Compound; Symmetry; Case; Method; Lowest zone-center optical phonon frequency (negative if imaginary) [cm-1]
GeC; -; sheet, +1.6% uniaxial strain along a shortest lattice vector, other dimensions held; GGA-PBEsol; 288.8
Pb2HfTiO6; Pmm2; biaxially strained by +0.5% in the (001) plane; GGA-PBEsol; -59.19
Ge5C7; P3m1; -; MACE-MPA-0 (machine-learned potential); 35.04
layered LiCoO2; -; ε_[0001] = +1.5%, uniaxial; LDA; 244.9